Calculated properties

According to r2SCAN, TiSi2 [Fddd] (C54 phase, b < a < c, uniaxial tension along [010], all other stress components relaxed) has a strain energy (at 15% tensile strain) of 217.9 meV/atom, a strain energy (at 17.5% tensile strain) of 277.3 meV/atom, a strain energy (at 20% tensile strain) of 337.7 meV/atom and a strain energy (at 22.5% tensile strain) of 396.8 meV/atom. At the LDA level, charge-compensated Mo-doped polar orthorhombic ZrO2 (Pca2_1) with Mo on 12.5% and vacancies on 6.25% of the cation sites (no applied stress, one SQS realization with cell contents Zr26Mo4O64) (remark: not checked against measurements) shows a mean optical permittivity of 5.73.